Relaxed structures from a DFT study of Cr on Si's site at the Frank partial of interstitial type in Si (Fd-3m)

They can include metastable forms and reference structures, such as a clean host or a free molecule. Learned potentials proposed many of the starting structures, and made any amorphous part.

The defect in the dipole's cell (CrSi623, charge -2, net moment 4 μB), relaxed in r2SCAN:
624
Lattice="20.0514 -20.3168 -0.0005 20.2121 20.3168 -0.0013 0 0 15.3992" pbc="T T T"
Si 25.348 -12.4 0.016
Si 25.367 -10.059 0.047
Si 18.64 -9.76 0.02
Si 14.106 -9.154 0.009
Si 20.891 -9.011 0.035
Si 14.137 -6.762 0.044
Si 27.822 2.873 0.021
Si 25.565 6.788 0.032
Si 18.805 9.019 0.033
Si 25.588 9.179 0
Si 21.054 9.77 0.013
Si 14.335 12.395 0.022
Si 27.651 -9.534 0.086
Si 27.657 -7.158 0.094
Si 20.927 -6.659 0.068
Si 29.93 -6.616 0.078
Si 23.206 -5.97 0.082
Si 16.372 -5.892 0.064
Si 29.929 -4.251 0.137
Si 23.267 -3.592 0.112
Si 16.395 -3.512 0.111
Si 25.553 -2.877 0.134
Si 11.809 -2.805 0.119
Si 18.675 -2.736 0.115
Si 21.05 2.748 0.11
Si 23.326 3.527 0.097
Si 16.459 3.603 0.127
Si 23.336 5.908 0.053
Si 16.501 5.978 0.089
Si 9.776 6.557 0.122
Si 18.78 6.667 0.067
Si 12.042 7.135 0.107
Si 12.04 9.515 0.087
Si 14.324 10.051 0.052
Si 18.732 -0.364 0.178
Si 25.456 -0.446 0.151
Si 21.011 0.375 0.17
Si 14.172 2.894 0.158
Si 9.756 4.161 0.171
Si 27.615 0.436 0.289
Si 14.185 0.475 0.272
Si 11.923 -0.293 0.424
Si 8.297 -1.337 1.478
Si 6.008 -1.136 1.607
Si 5.945 1.125 1.663
Si 33.506 1.118 1.713
Si 31.184 1.285 1.654
Si 22.075 18.349 1.746
Si 19.722 -19.148 1.772
Si 6.396 -4.767 1.845
Si 8.515 -3.632 1.844
Si 35.756 -1.938 1.802
Si 33.616 -1.138 1.768
Si 3.833 1.953 1.752
Si 37.783 1.976 1.764
Si 22.131 16.007 1.843
Si 19.926 19.157 1.773
Si 24.108 -16.064 1.876
Si 17.541 -15.997 1.857
Si 19.738 -15.204 1.869
Si 26.436 -13.256 1.94
Si 13.05 -13.212 1.882
Si 19.742 -12.872 1.905
Si 15.238 -12.232 1.9
Si 21.979 -12.144 1.921
Si 15.261 -9.87 1.931
Si 10.803 -9.562 1.898
Si 17.493 -9.015 1.948
Si 10.867 -7.188 1.891
Si 33.32 -4.741 1.91
Si 35.611 -4.249 1.882
Cr 29.223 -0.515 1.88
Si 31.126 3.627 1.86
Si 6.354 4.737 1.899
Si 33.259 4.771 1.857
Si 28.831 7.22 1.893
Si 22.204 9.03 1.94
Si 28.891 9.593 1.894
Si 24.432 9.89 1.922
Si 17.708 12.153 1.92
Si 24.442 12.248 1.888
Si 19.943 12.883 1.899
Si 13.246 13.249 1.948
Si 26.628 13.224 1.869
Si 19.936 15.215 1.863
Si 28.738 -10.448 2.016
Si 22.01 -9.808 1.956
Si 24.287 -9.179 1.973
Si 30.996 -7.511 2.018
Si 24.329 -6.814 1.997
Si 17.524 -6.651 1.984
Si 26.608 -6.182 2.011
Si 12.982 -6.018 1.972
Si 19.789 -5.878 1.997
Si 26.739 -3.774 2.018
Si 12.98 -3.585 2.034
Si 19.835 -3.513 2.033
Si 29.029 -3.093 2.011
Si 22.128 -2.785 2.042
Si 15.24 -2.729 2.043
Si 24.497 2.741 2.024
Si 19.896 3.527 2.031
Si 26.751 3.609 2.009
Si 19.925 5.892 1.994
Si 26.722 6.042 1.962
Si 13.11 6.203 2.036
Si 22.187 6.667 1.975
Si 15.391 6.823 2.011
Si 8.69 7.491 2.032
Si 15.413 9.187 1.979
Si 17.689 9.816 1.955
Si 10.956 10.432 2.016
Si 22.176 -0.409 2.103
Si 24.461 0.341 2.128
Si 17.588 0.423 2.109
Si 17.607 2.799 2.054
Si 10.792 3.154 2.131
Si 13.073 3.797 2.073
Si 15.32 -0.336 2.169
Si 10.878 0.718 2.426
Si 8.824 -0.066 3.34
Si 5.028 -1.927 3.554
Si 7.145 1.595 3.583
Si 34.607 1.934 3.594
Si 20.74 -18.344 3.7
Si 32.442 -1.591 3.727
Si 2.871 -1.159 3.661
Si 36.818 -1.144 3.697
Si 30.76 0.124 3.689
Si 2.829 1.154 3.677
Si 36.769 1.171 3.674
Si 18.907 18.355 3.7
Si 20.817 -16.001 3.788
Si 23.036 -15.265 3.804
Si 16.44 -15.228 3.784
Si 23.07 -12.951 3.842
Si 16.413 -12.903 3.819
Si 18.63 -12.096 3.833
Si 11.951 -10.217 3.825
Si 9.717 -6.534 3.806
Si 5.189 -4.216 3.761
Si 9.741 -4.147 3.792
Si 32.235 -3.897 3.844
Si 7.439 3.88 3.821
Si 29.969 4.211 3.818
Si 34.479 4.23 3.772
Si 29.983 6.587 3.817
Si 32.112 7.739 3.812
Si 25.589 9.18 3.849
Si 27.746 10.252 3.82
Si 21.058 12.112 3.827
Si 27.799 12.614 3.799
Si 23.272 12.921 3.81
Si 16.615 12.956 3.842
Si 23.231 15.243 3.772
Si 16.64 15.27 3.806
Si 18.855 16.011 3.784
Si 25.351 -12.394 3.865
Si 25.372 -10.051 3.896
Si 18.647 -9.752 3.868
Si 27.656 -9.521 3.935
Si 14.11 -9.15 3.859
Si 20.899 -9.003 3.883
Si 27.659 -7.139 3.937
Si 14.139 -6.759 3.893
Si 20.942 -6.648 3.915
Si 23.227 -5.958 3.924
Si 16.375 -5.89 3.912
Si 29.921 -4.174 3.938
Si 23.308 -3.577 3.949
Si 25.62 -2.885 3.943
Si 23.335 3.525 3.939
Si 23.339 5.907 3.901
Si 16.501 5.979 3.938
Si 18.781 6.668 3.916
Si 25.568 6.789 3.881
Si 18.805 9.02 3.882
Si 12.039 9.516 3.939
Si 21.054 9.77 3.862
Si 14.323 10.051 3.902
Si 14.336 12.394 3.871
Si 29.923 -6.563 3.958
Si 16.398 -3.511 3.959
Si 11.809 -2.805 3.968
Si 18.679 -2.735 3.961
Si 25.783 -0.468 3.993
Si 18.738 -0.364 4.023
Si 21.02 0.375 4.01
Si 21.057 2.747 3.956
Si 14.171 2.894 4.007
Si 27.95 2.859 3.961
Si 16.459 3.603 3.975
Si 9.754 4.162 4.021
Si 9.775 6.557 3.973
Si 12.041 7.136 3.958
Si 14.184 0.475 4.121
Si 28.192 0.371 4.155
Si 11.921 -0.292 4.274
Si 8.294 -1.337 5.328
Si 6.006 -1.136 5.456
Si 5.941 1.125 5.513
Si 33.736 1.145 5.547
Si 31.475 1.433 5.501
Si 19.721 -19.145 5.621
Si 35.844 -1.953 5.631
Si 33.737 -1.119 5.587
Si 3.828 1.954 5.603
Si 37.783 1.98 5.611
Si 22.073 18.352 5.595
Si 19.923 19.159 5.621
Si 24.108 -16.063 5.726
Si 17.54 -15.993 5.705
Si 19.739 -15.203 5.717
Si 13.075 -13.183 5.736
Si 10.805 -9.561 5.75
Si 10.867 -7.186 5.742
Si 6.396 -4.766 5.695
Si 35.625 -4.254 5.733
Si 8.514 -3.632 5.694
Si 31.192 3.72 5.732
Si 6.354 4.738 5.749
Si 33.312 4.812 5.719
Si 28.891 9.599 5.748
Si 24.442 12.248 5.737
Si 19.943 12.884 5.748
Si 26.628 13.224 5.72
Si 19.936 15.216 5.711
Si 22.131 16.01 5.691
Si 26.437 -13.254 5.79
Si 19.743 -12.87 5.754
Si 15.257 -12.215 5.751
Si 21.98 -12.143 5.77
Si 15.27 -9.857 5.781
Si 22.011 -9.806 5.805
Si 24.288 -9.178 5.823
Si 17.501 -9.007 5.797
Si 17.53 -6.645 5.832
Si 12.982 -6.017 5.822
Si 19.796 -5.873 5.842
Si 33.331 -4.742 5.761
Si 19.925 5.892 5.842
Si 26.722 6.052 5.813
Si 22.187 6.666 5.821
Si 28.831 7.227 5.75
Si 22.204 9.03 5.789
Si 15.412 9.186 5.828
Si 17.688 9.817 5.804
Si 24.432 9.89 5.77
Si 17.708 12.154 5.769
Si 13.253 13.25 5.798
Si 28.739 -10.443 5.865
Si 31.001 -7.503 5.867
Si 24.322 -6.813 5.85
Si 26.604 -6.196 5.868
Si 26.66 -3.785 5.892
Si 12.981 -3.585 5.882
Si 19.846 -3.508 5.875
Si 28.938 -3.141 5.931
Si 22.145 -2.783 5.875
Si 15.24 -2.729 5.89
Si 22.227 -0.407 5.905
Si 24.542 0.34 5.904
Si 24.503 2.741 5.862
Si 17.608 2.798 5.9
Si 19.897 3.527 5.875
Si 26.744 3.622 5.86
Si 13.071 3.797 5.922
Si 13.109 6.203 5.886
Si 15.39 6.823 5.86
Si 8.691 7.495 5.882
Si 10.957 10.437 5.867
Si 15.32 -0.337 6.015
Si 17.588 0.423 5.952
Si 10.79 3.154 5.981
Si 28.865 -0.685 6.271
Si 10.874 0.718 6.275
Si 8.819 -0.065 7.19
Si 30.877 0.081 7.288
Si 5.026 -1.925 7.404
Si 7.14 1.595 7.434
Si 32.549 -1.583 7.509
Si 2.869 -1.159 7.512
Si 2.823 1.155 7.529
Si 34.673 1.951 7.49
Si 20.733 -18.344 7.555
Si 20.816 -16.001 7.638
Si 16.458 -15.22 7.641
Si 5.189 -4.214 7.61
Si 9.74 -4.146 7.642
Si 36.836 -1.144 7.556
Si 36.817 1.171 7.55
Si 34.503 4.243 7.638
Si 23.23 15.246 7.62
Si 18.861 16.01 7.636
Si 18.922 18.354 7.558
Si 23.035 -15.265 7.654
Si 23.07 -12.95 7.693
Si 16.421 -12.897 7.673
Si 25.352 -12.393 7.715
Si 18.635 -12.094 7.684
Si 11.951 -10.219 7.677
Si 25.372 -10.049 7.747
Si 18.646 -9.752 7.719
Si 14.11 -9.151 7.709
Si 20.897 -9.006 7.733
Si 14.139 -6.759 7.743
Si 9.716 -6.534 7.657
Si 32.254 -3.876 7.682
Si 7.438 3.88 7.671
Si 29.951 4.191 7.669
Si 23.338 5.904 7.747
Si 29.976 6.574 7.671
Si 25.565 6.791 7.732
Si 32.109 7.735 7.663
Si 18.804 9.02 7.73
Si 25.587 9.182 7.7
Si 21.052 9.772 7.709
Si 27.745 10.254 7.673
Si 21.058 12.113 7.675
Si 14.339 12.393 7.721
Si 27.798 12.616 7.651
Si 23.27 12.925 7.656
Si 16.618 12.954 7.695
Si 16.646 15.269 7.66
Si 27.658 -9.521 7.786
Si 27.66 -7.139 7.794
Si 20.931 -6.655 7.766
Si 29.925 -6.559 7.805
Si 23.211 -5.968 7.778
Si 16.376 -5.89 7.76
Si 29.94 -4.159 7.839
Si 23.266 -3.591 7.809
Si 16.4 -3.51 7.805
Si 25.554 -2.885 7.825
Si 11.809 -2.806 7.817
Si 18.682 -2.734 7.803
Si 21.042 0.373 7.829
Si 21.055 2.746 7.799
Si 27.895 2.832 7.803
Si 23.332 3.52 7.781
Si 16.457 3.602 7.821
Si 16.5 5.977 7.785
Si 9.775 6.558 7.822
Si 18.778 6.668 7.762
Si 12.041 7.136 7.808
Si 12.039 9.517 7.788
Si 14.324 10.05 7.753
Si 25.55 -0.461 7.926
Si 18.751 -0.364 7.854
Si 14.17 2.892 7.854
Si 9.754 4.161 7.871
Si 14.181 0.474 7.965
Si 11.92 -0.294 8.121
Si 27.802 0.31 8.105
Si 8.29 -1.336 9.178
Si 6.002 -1.136 9.309
Si 31.38 1.349 9.27
Si 33.734 -1.111 9.439
Si 5.936 1.125 9.366
Si 33.665 1.15 9.376
Si 19.731 -19.147 9.489
Si 6.395 -4.763 9.545
Si 8.514 -3.63 9.544
Si 35.84 -1.947 9.484
Si 3.823 1.953 9.457
Si 37.796 1.98 9.492
Si 22.134 16.008 9.543
Si 22.079 18.35 9.451
Si 19.931 19.158 9.48
Si 24.106 -16.064 9.577
Si 17.547 -15.993 9.563
Si 19.743 -15.203 9.571
Si 26.436 -13.254 9.64
Si 13.065 -13.199 9.585
Si 19.744 -12.871 9.607
Si 15.249 -12.224 9.601
Si 21.98 -12.145 9.621
Si 15.264 -9.865 9.632
Si 10.804 -9.562 9.6
Si 17.495 -9.014 9.647
Si 10.867 -7.188 9.591
Si 33.329 -4.737 9.608
Si 35.624 -4.25 9.583
Si 31.176 3.656 9.566
Si 6.353 4.737 9.599
Si 33.292 4.79 9.568
Si 28.828 7.221 9.602
Si 22.201 9.032 9.635
Si 28.891 9.594 9.598
Si 24.425 9.901 9.614
Si 17.712 12.151 9.62
Si 24.438 12.256 9.584
Si 19.946 12.882 9.599
Si 26.626 13.228 9.569
Si 13.254 13.253 9.645
Si 19.94 15.214 9.564
Si 28.739 -10.445 9.716
Si 22.007 -9.809 9.656
Si 24.284 -9.184 9.674
Si 31 -7.497 9.719
Si 24.311 -6.82 9.702
Si 17.521 -6.651 9.683
Si 26.593 -6.204 9.722
Si 12.982 -6.018 9.671
Si 19.785 -5.881 9.694
Si 26.631 -3.795 9.749
Si 12.982 -3.585 9.731
Si 19.824 -3.517 9.729
Si 22.112 -2.79 9.736
Si 15.241 -2.73 9.738
Si 24.469 2.744 9.721
Si 17.603 2.798 9.745
Si 19.889 3.527 9.718
Si 26.723 3.611 9.714
Si 19.92 5.892 9.688
Si 26.714 6.047 9.661
Si 13.111 6.198 9.733
Si 22.181 6.668 9.665
Si 15.392 6.82 9.709
Si 8.691 7.493 9.732
Si 15.415 9.183 9.677
Si 17.691 9.815 9.654
Si 10.956 10.439 9.714
Si 28.909 -3.155 9.803
Si 22.133 -0.412 9.783
Si 24.395 0.347 9.816
Si 17.587 0.422 9.787
Si 10.792 3.153 9.83
Si 13.074 3.794 9.771
Si 15.319 -0.337 9.856
Si 28.818 -0.715 10.094
Si 10.879 0.716 10.124
Si 8.825 -0.066 11.039
Si 30.828 0.066 11.126
Si 5.024 -1.926 11.259
Si 32.517 -1.59 11.345
Si 7.146 1.595 11.281
Si 34.598 1.931 11.343
Si 20.734 -18.346 11.421
Si 2.866 -1.16 11.37
Si 36.828 -1.144 11.411
Si 2.824 1.153 11.388
Si 36.762 1.17 11.401
Si 18.916 18.355 11.411
Si 20.816 -16.003 11.493
Si 23.036 -15.266 11.506
Si 16.445 -15.23 11.491
Si 23.069 -12.952 11.544
Si 16.412 -12.906 11.524
Si 18.628 -12.1 11.535
Si 11.949 -10.225 11.526
Si 9.717 -6.532 11.505
Si 5.189 -4.215 11.462
Si 9.742 -4.145 11.491
Si 32.243 -3.884 11.53
Si 7.439 3.879 11.52
Si 29.947 4.161 11.508
Si 34.487 4.229 11.488
Si 29.979 6.553 11.515
Si 32.105 7.727 11.511
Si 25.58 9.196 11.539
Si 27.743 10.257 11.519
Si 21.058 12.111 11.528
Si 27.799 12.618 11.498
Si 23.271 12.922 11.51
Si 16.619 12.954 11.542
Si 23.231 15.244 11.474
Si 16.647 15.269 11.507
Si 18.861 16.011 11.485
Si 25.35 -12.396 11.566
Si 25.369 -10.053 11.598
Si 18.64 -9.758 11.569
Si 27.655 -9.526 11.637
Si 14.106 -9.155 11.559
Si 20.891 -9.012 11.584
Si 27.654 -7.145 11.646
Si 14.136 -6.762 11.593
Si 20.922 -6.661 11.617
Si 23.202 -5.976 11.631
Si 16.37 -5.894 11.612
Si 21.031 2.749 11.649
Si 27.876 2.822 11.649
Si 23.302 3.535 11.631
Si 23.324 5.915 11.594
Si 16.502 5.977 11.637
Si 18.781 6.666 11.615
Si 25.547 6.812 11.565
Si 18.805 9.018 11.582
Si 12.043 9.507 11.63
Si 21.054 9.769 11.561
Si 14.326 10.046 11.599
Si 14.342 12.389 11.566
Si 29.919 -6.565 11.658
Si 29.927 -4.164 11.705
Si 23.247 -3.599 11.661
Si 16.392 -3.514 11.658
Si 25.531 -2.894 11.681
Si 11.811 -2.805 11.667
Si 18.669 -2.738 11.659
Si 18.705 -0.366 11.71
Si 20.967 0.377 11.691
Si 14.173 2.893 11.705
Si 16.461 3.601 11.673
Si 9.755 4.16 11.72
Si 9.775 6.555 11.671
Si 12.043 7.13 11.652
Si 25.505 -0.469 11.771
Si 14.191 0.474 11.817
Si 27.762 0.288 11.924
Si 11.927 -0.293 11.971
Si 8.297 -1.337 13.027
Si 6.01 -1.136 13.157
Si 5.948 1.125 13.214
Si 33.587 1.135 13.243
Si 31.283 1.303 13.172
Si 19.699 -19.148 13.34
Si 35.816 -1.946 13.332
Si 33.7 -1.126 13.287
Si 3.837 1.953 13.305
Si 37.753 1.972 13.344
Si 22.065 18.351 13.306
Si 19.911 19.157 13.34
Si 24.109 -16.064 13.427
Si 17.536 -15.999 13.413
Si 19.734 -15.208 13.421
Si 13.057 -13.21 13.435
Si 10.802 -9.563 13.447
Si 10.866 -7.188 13.44
Si 6.397 -4.765 13.395
Si 35.623 -4.252 13.428
Si 8.516 -3.632 13.393
Si 31.158 3.63 13.419
Si 6.355 4.736 13.449
Si 33.276 4.776 13.417
Si 28.826 7.22 13.44
Si 28.89 9.593 13.442
Si 24.442 12.248 13.438
Si 26.627 13.225 13.419
Si 19.936 15.216 13.415
Si 22.13 16.009 13.394
Si 26.436 -13.257 13.49
Si 19.737 -12.876 13.456
Si 15.242 -12.23 13.451
Si 21.974 -12.15 13.471
Si 15.261 -9.87 13.482
Si 22.002 -9.815 13.506
Si 24.278 -9.19 13.525
Si 17.491 -9.017 13.498
Si 17.518 -6.655 13.533
Si 12.981 -6.018 13.522
Si 19.781 -5.884 13.546
Si 33.334 -4.75 13.45
Si 26.682 3.667 13.521
Si 19.923 5.891 13.544
Si 26.697 6.078 13.483
Si 22.184 6.668 13.524
Si 22.203 9.031 13.49
Si 15.414 9.185 13.528
Si 17.689 9.816 13.505
Si 24.431 9.89 13.471
Si 17.708 12.153 13.472
Si 19.943 12.883 13.45
Si 13.255 13.242 13.488
Si 28.739 -10.45 13.565
Si 31.008 -7.532 13.552
Si 24.305 -6.828 13.553
Si 26.584 -6.216 13.574
Si 26.616 -3.811 13.599
Si 12.98 -3.586 13.583
Si 19.821 -3.52 13.581
Si 22.107 -2.791 13.591
Si 15.24 -2.73 13.592
Si 22.092 -0.413 13.616
Si 24.33 0.354 13.636
Si 17.605 2.798 13.603
Si 24.448 2.753 13.556
Si 19.892 3.527 13.58
Si 13.074 3.796 13.622
Si 13.111 6.202 13.584
Si 15.392 6.822 13.56
Si 8.69 7.489 13.581
Si 10.96 10.417 13.553
Si 28.889 -3.175 13.669
Si 15.318 -0.336 13.718
Si 17.585 0.423 13.658
Si 10.793 3.153 13.68
Si 28.709 -0.728 13.945
Si 10.882 0.717 13.974
Si 8.828 -0.067 14.889
Si 30.733 -0.059 15.024
Si 5.03 -1.927 15.104
Si 7.15 1.595 15.133
Si 32.49 -1.63 15.195
Si 2.874 -1.16 15.213
Si 2.83 1.153 15.228
Si 34.536 1.913 15.21
Si 20.741 -18.346 15.253
Si 20.816 -16.003 15.34
Si 16.435 -15.236 15.34
Si 5.19 -4.216 15.311
Si 9.741 -4.147 15.341
Si 36.783 -1.148 15.275
Si 36.717 1.167 15.26
Si 29.92 4.169 15.342
Si 34.474 4.217 15.336
Si 27.799 12.614 15.348
Si 23.231 15.243 15.322
Si 18.853 16.012 15.336
Si 18.882 18.357 15.269
Si 23.035 -15.267 15.354
Si 23.067 -12.954 15.393
Si 16.407 -12.91 15.373
Si 18.624 -12.103 15.384
Si 11.948 -10.224 15.374
Si 9.716 -6.534 15.355
Si 32.234 -3.923 15.367
Si 7.441 3.88 15.37
Si 29.973 6.558 15.358
Si 32.099 7.729 15.357
Si 27.745 10.251 15.368
Si 21.058 12.112 15.377
Si 23.272 12.921 15.359
Si 16.614 12.957 15.395
Si 16.639 15.273 15.36
